With HSEsol, we obtain for a neutral vacancy on the Rb sublattice in PbRb2Cl6 in Fm-3m (simulation box of 36 atoms) (remark: doubtful) a net spin moment of the cell of 1 μB.
Calculations on a neutral vacancy on the N sublattice in LiNO3 in R-3c (simulation box of 40 atoms) with DFT (LDA) yield a net spin moment of the cell of 1 μB and a largest spin moment on one atom of 0.277 μB.
Calculations on Be-site Ga in BeNaSb in P63/mmc (-1.6% (0001) epitaxial strain, dopant fraction 1/8) with DFT (r2SCAN) (remark: doubtful) yield a net spin moment of the cell of 0.981 μB.
Calculations on a neutral H interstitial in NaLiCr2O4 in P-1 (32-atom cell) with DFT (PBE) yield a net spin moment of the cell of 1 μB and a largest spin moment on one atom of 2.697 μB.
With PBE+D3(BJ), we obtain for Se-site Br (site 1 of 3) in Se5S in C2 (site fraction 1/30) a net spin moment of the cell of 0.999 μB and a largest spin moment on one atom of 0.312 μB.
With DFT (PBEsol), we obtain for Bi substituting for Ge (site 2 of 2) in ZrGe3O8 in Immm (1 in 6) (remark: doubtful) a net spin moment of the cell of 0.122 μB and a largest spin moment on one atom of 0.028 μB.
Calculations on a neutral H interstitial in ReO3-type WO3 (simulation box of 32 atoms) with TPSS yield a net spin moment of the cell of 1 μB and a largest spin moment on one atom of 0.371 μB.
Calculations on a neutral Ge vacancy in GeC7 in P-43m (64-atom cell) with DFT (r2SCAN) yield a net spin moment of the cell of 2 μB and a largest spin moment on one atom of 0.260 μB.
Calculations on neutral antisite Mn on the Ni sublattice in NiMnF4 in Cmmm (simulation box of 24 atoms) with r2SCAN+rVV10 yield a net spin moment of the cell of 9 μB and a largest spin moment on one atom of 4.141 μB.
Calculations on a neutral N vacancy (site 3 of 4) in In6GaAlN8 in P3m1 (32-atom cell) with DFT (PBEsol) (remark: doubtful) yield a net spin moment of the cell of 0.448 μB and a largest spin moment on one atom of 0.021 μB.
With DFT (LDA), we obtain for C-site B in calcite-type CdCO3 (doped with 25% boron) (remark: doubtful) a net spin moment of the cell of 0.437 μB and a largest spin moment on one atom of 0.124 μB.
Calculations on Si-site B (site 2 of 4) in Si6CGe5 in Pmm2 (site fraction 1/12) with rSCAN (remark: doubtful) yield a net spin moment of the cell of 0.226 μB and a largest spin moment on one atom of 0.204 μB.
With rev-vdW-DF2, we obtain for Si substituting for Ga (site 1 of 4) in δ-GaSe in P63mc (4.17% Si) (remark: doubtful) a net spin moment of the cell of 0.108 μB and a largest spin moment on one atom of 0.008 μB.
Calculations on O-site N in tetragonal ZrO2 (doped with 6.25% nitrogen) with DFT (PBE) yield a net spin moment of the cell of 1 μB and a largest spin moment on one atom of 0.435 μB.
With revPBE+D3, we obtain for Ge-site Sb (site 1 of 2) in ordered Sn0.5Ge0.5C in P3m1 (doped with 25% antimony) (remark: doubtful) a net spin moment of the cell of 0.156 μB and a largest spin moment on one atom of 0.064 μB.
Calculations on P substituting for O in hexagonal LiO in P63/mmc (1 in 16) with revPBE+D3(BJ) yield a net spin moment of the cell of 1 μB and a largest spin moment on one atom of 0.491 μB.